bare cubic TaN(100), distorted, MoO2Cl2 adsorbed on a full inhibitor layer of aniline (bound by aniline → C6H6N* + ½ H2; 3.9 per nm²), less one molecule per cell,, A = 1.54 nm² per cell by r2SCAN+rVV10 (remark: its electronic state is in doubt; the ideal slab's distortion is peculiar to this cell) -> shortest distance from the molecule's Cl to the surface's Ta 2.44 Å, shortest distance from the molecule's O to the surface's Ta 1.80 Å, Δz of the precursor's Mo from the undisturbed layer's top heavy atom, positive above it -2.9 Å, net QTAIM (Bader) charge of the adsorbed species -1.96 e